formula  space group  case  functional  remark  result  experiment
TiMoGa₆  No. 141  -  r2SCAN  -  magnetization M 0.00 μB/atom  -
NpAl₃  No. 221  -  r2SCAN  -  maximum on-site magnetic moment 3.54 μ_B; net magnetization 0.00 T; absolute spin polarisation at the Fermi level 0.00 %; lowest energy among non-FM spin configurations, referenced to FM -125 meV per magnetic atom  ordered moment 1.2 μB (AuCu3 type, for Np, neutron diffraction or Mössbauer)
Sc₇TiP₈  No. 225  (100) surface  r2SCAN  -  r2SCAN-calculated energy of nondissociative adsorption of H₂ -0.14 eV  -
Na₄Ag₄GaAl₇O₁₆  No. 1  -  HSE06  -  heat of formation -2.24 eV/atom  -
BaW₃ReN₅  No. 99  -  r2SCAN+rVV10  -  bulk elastic modulus 204 GPa  -
Na8Th3ZrTe12  C2  (130) surface  r2SCAN  -  surface energy per unit area 0.40 J/m^2  -
LaCu₃Ti₄O₁₂  No. 204  -  r2SCAN+U  -  density 5.67 g/cm³; energy above the convex hull of competing phases 28 meV/atom; D(EF) 0.30 per eV per atom  -
Zr36Ni11BiN12  Pm  -  r2SCAN  -  magnetization M 0.00 μB/atom  -
BiGa₂AsO₆  No. 146  (0001) surface  r2SCAN  -  surface energy per unit area 0.20 J/m^2  -
ZnO  -  -  r2SCAN+rVV10  -  heat of formation -1.67 eV/atom  formation enthalpy -83.7 kcal/mol (zincite, 298 K)
Ba3PbBi4O12  P1  -  HSE06  -  calculated VBM–CBM gap 0.67 eV  -
Li₂Sn₄B₉N₉Se₈  No. 156  -  r2SCAN+rVV10  -  bulk elastic modulus 69 GPa  -
KPtP  No. 62  -  PBEsol  -  shear elastic modulus 24 GPa; Young's modulus of elasticity 63 GPa  -
BaSrSiO₄  No. 62  -  the study of doping limits (r2SCAN, against HSE06's band edges)  -  CBM energy minus n-type Fermi-level pinning energy -0.40 eV  -
LiNiAl₂  No. 225  (111) surface, spin-unpolarized  r2SCAN  -  work function φ 3.38 eV  -
ZnGa₂SnN₄  No. 7  nitrogen vacancy defect (VN)  the study of a defect in DD-RSH-CAM (with r2SCAN+rVV10's lattice and size correction)  -  DD-RSH-CAM depth of the deepest anion vacancy defect level, measured from the nearer of the VBM and CBM 0.53 eV  -
Na₄CuSc₂In₃ZrS₁₂  No. 11  (001) surface  r2SCAN+rVV10  -  surface energy per unit area 0.38 J/m^2  -
Co₅Al₄P₂  No. 164  -  r2SCAN  the magnetic order is undecided  magnetization M 0.00 μB/atom  -
Be₄Nb₄N₇  No. 176  -  r2SCAN  -  shear elastic modulus 203 GPa; Young's modulus of elasticity 488 GPa  -
Ce3BiGe4O16  C2  -  r2SCAN  -  heat of formation -2.39 eV/atom  -
Zr₃Ni₂Si₃  No. 62  (001) surface, spin-unpolarized  r2SCAN  -  work function φ 3.41 eV  -
IrOsSbTeSeS  No. 7  (001) surface  r2SCAN  may be polar  surface energy per unit area 1.13 J/m^2  -
LiNb6Sb4Te10  I-43m  -  r2SCAN  -  V/N 23.4 A^3/atom  -
PbTe₂O₇  No. 19  -  r2SCAN+U  -  heat of formation -1.14 eV/atom  -